orthorhombic CoNi (Pmmn, no. 59), neutral Co vacancy (next to 5 Co and 7 Ni), 24-atom cell; rMS-RPBEl; D(E) averaged from about 0.4 eV below to about 0.4 eV above E_F 0.905 states/eV per atom; spin polarisation of the electronic states near the Fermi level -66.62 %; total magnetic moment per cell 28.19 Bohr magnetons; maximum spin magnetic moment on a single atom 1.944 Bohr magnetons
orthorhombic Zr6Bi2SbO6 (Fmmm, no. 69); r²SCAN; D(E) averaged from about 0.4 eV below to about 0.4 eV above E_F 0.287 states/eV per atom; E_mix (ref. Zr2BiO2 and Zr2SbO2, both I4/mmm) 0.971 meV/atom
rhombohedral Mg2Sc3MnS8 (R-3m, no. 166), Na-on-Mg substitution, 1 in 4; r²SCAN; D(E) averaged from about 0.4 eV below to about 0.4 eV above E_F 0.100 states/eV per atom; spin polarisation of the electronic states near the Fermi level 93.63 %; total magnetic moment per cell 7 Bohr magnetons; maximum spin magnetic moment on a single atom 3.928 Bohr magnetons
cubic Fe13Ge3 (Pm-3m, no. 221); PBEsol; D(E) averaged from about 0.4 eV below to about 0.4 eV above E_F 0.974 states/eV per atom; spin polarisation of the electronic states near the Fermi level -1.11 %; maximum spin magnetic moment on a single atom 2.478 Bohr magnetons